- anatase TiO2 (I41/amd), Cu on Ti's site, charge +2, spin 5/2, about Cs symmetry, nucleus: Ti with 6 O at 1.83 to 2.32 Å, 3.33 Å from the atom with the most spin: DD-PBE0 on HSE06 geometries (remark: not checked against measurements; a lower, rearranged state exists) nuclear quadrupole coupling constant CQ of ⁴⁷Ti 40.2 MHz